| formula | space group | case | functional | remark | result |
|---|---|---|---|---|---|
| La3Zn2 | I4/mmm, #139 | - | GGA-PBEsol | - | electronic density of states near the Fermi level (within about 0.2 eV) 1.030 states/eV per atom |
| MgYPt2P2 | P63/mmc, #194 | Lu substitutional on Y, 1 in 6 | optB88-vdW | doubtful: it includes the strain energy of another functional's geometry | ΔE_sub 0.5 eV |
| CaYSeS | R3m, #160 | (11-20) face, 5.9 Å film | r²SCAN+rVV10 | - | WF 2.4 eV |
| Ge3O4 | - | (010) film, about 12 Å thick | r²SCAN | - | ionization potential 6.0 eV |
| YGe2TaO8 | I-4, #82 | neutral Ge vacancy (site 2 of 2), 24-atom cell | LAK | - | net μ_spin per cell 4 μ_B; maximum atom-resolved spin moment 0.716 μ_B |
| ordered PdIn0.5Al0.5 | P4/mmm, #123 | (110) face, 4.3 Å film | r²SCAN | - | surface energy per unit area 1.2 J/m² |
| Ca2Cr2O5 | Cm, #8 | - | HSE | not the ground state | computed largest energy gap near the Fermi level 2.000 eV; computed HOMO-LUMO gap 2.000 eV; maximum atom-resolved spin moment 2.548 μ_B |
| Al2V2O7 | C2/c | - | MACE-MPA-0 (machine-learned potential) | - | V/N 12 A^3/atom |
| ordered In0.5Ga0.5Sb | C222, #21 | Cd substitutional on In, 1 in 8 | GGA-PBEsol | - | electronic density of states near the Fermi level (within about 0.4 eV) 0.393 states/eV per atom |
| ScTaO4 | P21, #4 | (001) face, 5.1 Å film | r²SCAN | - | ionization potential 4.7 eV |
| LuAuSi | P-6m2 | (11-20) surface, 6.4 Å film | GGA-PBEsol | - | WF 4.2 eV |
| In2GaAl3As6 | P3m1, #156 | Ge substitutional on In (site 2 of 2), 1 in 8 | PET-OMat-S+D3(BJ) (machine-learned potential) | - | ΔE_sub 0.5 eV |
| AgTlI2 | I4/mcm, #140 | (100) face, 4.1 Å film | sX-LDA | - | EA 3.7 eV |
| In5NP2Sb2 | R3m | - | r²SCAN | - | electronic density of states near the Fermi level (within about 0.2 eV) 0.092 states/eV per atom |
| Pd3Ag | Pm-3m, #221 | (111) face, 9.0 Å film | rMS-RPBEl | - | computed band gap Eg 0.0 eV |
| Pt5Zn2Al | Pbam, #55 | (100) face, 13.5 Å film | HSE | doubtful: it includes the strain energy of another functional's geometry | surface energy per unit area 1.9 J/m² |